AuCaSiZn2 [I4mm, no. 107]; HSE (remark: without LO-TO splitting); maximum zone-center phonon frequency (no LO-TO splitting): 334 cm^-1
Y2In2BN5 [R-3m]; PET-OMAD-S (machine-learned potential) (remark: without LO-TO splitting); maximum zone-center phonon frequency (no LO-TO splitting): 632 cm^-1